DFT results

An O atom (bonded to 1 In and 3 Zn; 2.57 Å from the defect) at an O vacancy holding two H (charge 0; as two H on metals; the missing O was bonded to 2 In, 1 Ga and 1 Zn; nearest metals Ga at 2.1 Å, In at 2.2 Å, Zn at 2.3 Å, In at 2.5 Å and Zn at 3.2 Å) in amorphous InGaZnO4 was studied in HSE06 on r2SCAN geometries (remark: such values missed their lab check; a learned potential made the glass), where its electric quadrupole coupling constant C_Q of the O-17 nucleus equals -2.76 MHz.